DFT results

Formula, System, Theory, Remark, Outward kinetic energy left to the Br once it has escaped (estimated after a recoil of 5.108 eV) [eV], Outward kinetic energy left to the Br once it has escaped (estimated after a recoil of 5.894 eV) [eV]
"rearranged form of amorphous InGaZnO4 with OH, then modified (OH replaced by Br: 1.7 per nm²)", "recoil ejection of Br from the surface, kick along the outward normal to the Br atom, which has 1 Br-Ga bond to the surface and lies 0.85 Å below the highest atom, 1.16 nm² cell at 0 K", r²SCAN molecular dynamics, not checked against measurements; a learned potential made the glass, 0.23, 1.16